TASK gives InAl3N4 [Amm2] (+3% biaxial strain in the (001) plane, other dimensions held) a calculated lowest direct band-gap energy E_dir of 2.898 eV.

PBEsol predicts that Li₂MgPbSe₃S [P1] has a bulk modulus K of 32 GPa.

r2SCAN predicts that InAl₃Ga₂N₆ [Cm] (+3% equibiaxial strain in (001)) has an ε(0) of 10.4.

HSE06 predicts that Sc2AgGa3 [Pmm2] has a calculated energy band gap of 0.00 eV.

PBEsol predicts that LiBiO2 [C2/c] (remark: doubtful) has a cell angle beta (conventional cell) of 130.0 degrees.

MACE-MPA-0 (machine-learned potential) predicts that ordered Mg₀.₄Zn₀.₆O [R3m] (remark: without LO-TO splitting) has a highest phonon wavenumber at q = 0 (without LO–TO splitting) of 573 cm^-1.

PBEsol gives FeNi2Te4 [C2/m] (+3% biaxial strain in the (001) plane) (remark: without LO-TO splitting) a highest phonon wavenumber at q = 0 (without LO–TO splitting) of 206 cm^-1.

PET-OMat-S (machine-learned potential) predicts that Zn8S6SeTe [R3m] (remark: without LO-TO splitting) has a highest phonon wavenumber at q = 0 (without LO–TO splitting) of 322 cm^-1.